Computed values

r²SCAN+D3(BJ) run on NbF2Cl2 (space group P2/c), at 4.5 GPa finished: lowest optical-branch frequency at the BZ center (negative for an imaginary mode) = 68.31 cm-1
DFT (PBEsol) run on tetragonal CuScS2 (space group I-42d), same cell size and shape as CuInS2 finished: lowest optical-branch frequency at the BZ center (negative for an imaginary mode) = 64.42 cm-1
PET-MAD-S 1.6 (machine-learned potential) run on monoclinic MgPtZn (space group Pm) finished: lowest optical-branch frequency at the BZ center (negative for an imaginary mode) = 70.26 cm-1
DFT (r2SCAN) run on rhombohedral BeSn4SSe4 (space group R3m), same cell size and shape as BeZn4SSe4 finished: lowest optical-branch frequency at the BZ center (negative for an imaginary mode) = -76.21 cm-1
DFT (r2SCAN) run on rhombohedral NaRhF6 (space group R-3), biaxially strained by -1.6% in the (0001) plane finished: lowest optical-branch frequency at the BZ center (negative for an imaginary mode) = -873.3 cm-1
DFT (PBEsol) run on cubic ordered MgS0.25Se0.75 (space group Pm-3m), at p = 3 GPa finished: lowest optical-branch frequency at the BZ center (negative for an imaginary mode) = 79.22 cm-1, κl,avg (300 K) = 12.11 W/mK, average lattice thermal conductivity of the isotopically pure crystal at 300 K = 12.46 W/mK
DFT (PBEsol) run on trigonal CaMg2P2 (space group P-3m1), ε = -3.6% along [0001], all other strain components zero finished: lowest optical-branch frequency at the BZ center (negative for an imaginary mode) = 171.9 cm-1
DFT (PBEsol) run on tetragonal CuHg2AlS4 (space group I-42m), same cell size and shape as CuHg2AlSe4 finished: lowest optical-branch frequency at the BZ center (negative for an imaginary mode) = 36.57 cm-1
DFT (r2SCAN) run on L12 PdCu3 (space group Pm-3m), at 4.5 GPa finished: lowest optical-branch frequency at the BZ center (negative for an imaginary mode) = 155.3 cm-1
DFT (PBEsol) run on ScAgZnAl (space group F-43m), on the lattice of ScCuZnAl finished: lowest optical-branch frequency at the BZ center (negative for an imaginary mode) = 146.9 cm-1, electron-phonon coupling strength λ = 0.259, mean free path le of conduction electrons at 300 K = 12.20 nm
DFT (PBEsol) run on SmIr2Si2 (space group I4/mmm) finished: lowest optical-branch frequency at the BZ center (negative for an imaginary mode) = 113.2 cm-1
CAM-B3LYP+SOC run on rhombohedral Na2SnTeO6 (space group R-3) finished: lowest optical-branch frequency at the BZ center (negative for an imaginary mode) = 64.58 cm-1
MACE-MPA-0 (machine-learned potential) run on hexagonal TiSe (space group P6_3/mmc) finished: lowest optical-branch frequency at the BZ center (negative for an imaginary mode) = 163.8 cm-1
DFT (r2SCAN) run on Ba2LuPO6 (space group Fm-3m) finished: lowest optical-branch frequency at the BZ center (negative for an imaginary mode) = 140.2 cm-1, average ε∞ = 4.162, mean long-wavelength refractive index = 2.040, signed birefringence (nε − nω) = 0.000
PET-MAD-S 1.6 (machine-learned potential) run on Sc2TeS (space group P63/mmc) finished: lowest optical-branch frequency at the BZ center (negative for an imaginary mode) = 81.61 cm-1
DFT (PBEsol) run on tetragonal ordered Zn0.5Hg0.5PbS2 (space group P-42m) finished: lowest optical-branch frequency at the BZ center (negative for an imaginary mode) = 29.15 cm-1
LDA+SOC run on tetragonal LaOBr (space group P4/nmm), at p = 1.5 GPa finished: lowest optical-branch frequency at the BZ center (negative for an imaginary mode) = 104.8 cm-1
DFT (r2SCAN) run on MgO2 (space group Pa-3), +3% uniaxial strain along [001], other dimensions held finished: lowest optical-branch frequency at the BZ center (negative for an imaginary mode) = 220.6 cm-1
DFT (PBEsol) run on zinc-blende BeSe (space group F-43m), +1.2% biaxial strain in the (111) plane finished: lowest optical-branch frequency at the BZ center (negative for an imaginary mode) = 495.5 cm-1
DFT (PBEsol) run on tetragonal Rb2TlPO4 (space group I-42m) finished: lowest optical-branch frequency at the BZ center (negative for an imaginary mode) = -47.84 cm-1, average ε∞ = 3.361, mean long-wavelength refractive index = 1.833, signed birefringence (nε − nω) = 0.146
DFT (r2SCAN) run on L21 MnFe2Si, +0.75% uniaxial strain parallel to [001] finished: lowest optical-branch frequency at the BZ center (negative for an imaginary mode) = 255.3 cm-1
PET-OMat-S (machine-learned potential) run on Ca3VO4 (space group P2/c) finished: lowest optical-branch frequency at the BZ center (negative for an imaginary mode) = 162.2 cm-1
rVV10 run on LiMn3S4F2 (space group P-3m1), -2% uniaxial strain along [11-20] finished: lowest optical-branch frequency at the BZ center (negative for an imaginary mode) = 28.47 cm-1
HSEsol run on orthorhombic Mg3RhGa2 (space group Immm), +2% uniaxial strain parallel to [100] (remark: doubtful: it relaxed to a cell whose proportions differ from the given one's by over 8%) finished: lowest optical-branch frequency at the BZ center (negative for an imaginary mode) = 74.02 cm-1
PET-OMat-S+D3(BJ) (machine-learned potential) run on stannite Cu2ZnSiTe4, biaxially strained by +2.4% in the (100) plane finished: lowest optical-branch frequency at the BZ center (negative for an imaginary mode) = 47.46 cm-1
DFT (PBEsol) run on ZnAlAsSe (space group R3m) finished: lowest optical-branch frequency at the BZ center (negative for an imaginary mode) = 60.21 cm-1, average ε∞ = 8.469, mean long-wavelength refractive index = 2.910
DFT-LDA run on rhombohedral NaRhSe2 (space group R-3m), same cell size and shape as NaRhS2 finished: lowest optical-branch frequency at the BZ center (negative for an imaginary mode) = 187.9 cm-1
DFT (PBEsol) run on orthorhombic ordered FrRb3Te1.5Se0.5 (space group Fmm2) finished: lowest optical-branch frequency at the BZ center (negative for an imaginary mode) = 30.91 cm-1, average ε∞ = 3.655, mean long-wavelength refractive index = 1.912
EAM (force field) run on tetragonal Mo2Ag2Cu (space group I4mm), at p = 8 GPa (remark: doubtful: it relaxed to a cell whose proportions differ from the given one's by over 8%) finished: lowest optical-branch frequency at the BZ center (negative for an imaginary mode) = 84.01 cm-1
DFT (PBEsol) run on tetragonal PdIn2 (space group P4/mmm) finished: lowest optical-branch frequency at the BZ center (negative for an imaginary mode) = 69.36 cm-1, phonon-limited in-plane resistivity ρab at 300 K = 12.34 μΩ-cm, ρc (phonon-limited, 300 K) = 8.759 μΩ-cm, electron-phonon coupling strength λ = 0.427, mean free path le of conduction electrons at 300 K = 10.38 nm
DFT (r2SCAN) run on monoclinic ZrMo2O8 (space group C2/c) finished: lowest optical-branch frequency at the BZ center (negative for an imaginary mode) = 65.99 cm-1, average ε∞ = 4.556, mean long-wavelength refractive index = 2.134
PET-OMat-S (machine-learned potential) run on vacancy-ordered double perovskite Cs2HfBr6, same cell size and shape as Cs2HfCl6 finished: lowest optical-branch frequency at the BZ center (negative for an imaginary mode) = 33.22 cm-1